Calculations on K$_3$GaS$_3$ [C2/m] with r2SCAN+rVV10 shifted to the HSE06 gap yield a refractive index at long wavelengths of 1.89, an electronic permittivity of 3.59, a refractive index at 589 nm of 1.95, a birefringence at long wavelengths of 0.067, a birefringence at 589 nm of 0.076 and a Abbe number of 21. Calculations on RhPt3 [I4/mmm] with DFT-r2SCAN yield a plasma frequency of 7.38 eV, a rms Fermi velocity of 4.94 ×10⁵ m/s, a resistivity times mean free path of 5.24 ×10⁻¹⁶ Ω m², a lowest plasma frequency of 6.97 eV, a highest plasma frequency of 7.58 eV and a resistivity times mean free path along best axis of 5.01 ×10⁻¹⁶ Ω m². Calculations on NbMnSn$_4$ [P6$_2$22] with DFT-r2SCAN yield a mean Bader charge (Nb) of 0.62 e, a mean Bader charge (Mn) of 0.30 e and a mean Bader charge (Sn) of -0.23 e. With DFT-HSE06, we obtain for CsHfCl$_5$ [Immm] a computed least direct gap of 4.77 eV, a computed band gap with spin-orbit coupling of 4.49 eV and a computed least direct gap with spin-orbit coupling of 4.66 eV. Calculations on HfZrAuC [R3m] with DFT-r2SCAN yield a resistivity times mean free path along worst axis of 36.1 ×10⁻¹⁶ Ω m² and a spin polarisation of current of -51 %. With r2SCAN+rVV10 shifted to the HSE06 gap, we obtain for K$_2$AgVSe$_4$ [Fddd] a refractive index at long wavelengths of 2.46, an electronic permittivity of 6.07, a refractive index at 589 nm of 3.03, a birefringence at long wavelengths of 0.129, a birefringence at 589 nm of 0.183 and an onset of direct absorption at 1 per μm of 2.05 eV. Calculations on LaAg$_4$Zn$_2$ [I4/mmm] with DFT-r2SCAN yield a colour CIELAB (L*) of 84, a colour CIELAB (a*) of -1, a colour CIELAB (b*) of 8 and a colour CIELAB (C*) of 8. Calculations on La$_3$NiSn$_7$ [Amm2] with DFT-r2SCAN yield a plasma frequency of 3.06 eV, a rms Fermi velocity of 4.87 ×10⁵ m/s, a resistivity times mean free path of 28.9 ×10⁻¹⁶ Ω m², a lowest plasma frequency of 2.10 eV, a highest plasma frequency of 3.72 eV and a resistivity times mean free path along best axis of 20.9 ×10⁻¹⁶ Ω m². With r2SCAN+rVV10, we obtain for C8H16FeN4Na2O4S2 [P21/c] an elastic constant (C11) of 37.2 GPa, an elastic constant (C12) of 17.3 GPa, an elastic constant (C13) of 13.2 GPa, an elastic constant (C22) of 57.3 GPa, an elastic constant (C23) of 15.5 GPa and an elastic constant (C33) of 41.0 GPa. With DFT-r2SCAN, we obtain for Pd6In2Sb [P-62m] an energy of formation of -0.49 eV/atom. With DFT-r2SCAN, we obtain for SrCo2In5 [Immm] a states at the Fermi level per eV per atom of its element (Sr 4d) of 0.17, a states at the Fermi level per eV per atom of its element (Co 3d) of 0.44, a states at the Fermi level per eV per atom of its element (In 5s) of 0.029 and a states at the Fermi level per eV per atom of its element (In 5p) of 0.19. Calculations on SrCa$_7$Mn$_6$Al$_2$O$_{20}$ [P1] with r2SCAN+U yield an energy of formation of -2.76 eV/atom. With DFT-r2SCAN, we obtain for NiZr$_3$S$_6$ [R$\bar{3}$] an elastic constant (C15) of -12.1 GPa. Calculations on As$_5$Te$_7$At [Cm] with r2SCAN+rVV10 yield an energy of formation of -0.01 eV/atom. With DFT-r2SCAN, we obtain for Y$_2$Zr [I4/mmm] a bulk modulus of 40 GPa. With DFT-r2SCAN, we obtain for AuZnIn$_4$ [P4/mmm] an electrons per atom (filled shells, Au 5d) of 9.5, a band centre from the Fermi level (filled shells, Au 5d) of -5.36 eV, an electrons per atom (filled shells, Zn 3d) of 9.9, a band centre from the Fermi level (filled shells, Zn 3d) of -7.86 eV, an electrons per atom (filled shells, In 5s) of 1.3 and a band centre from the Fermi level (filled shells, In 5s) of -5.43 eV.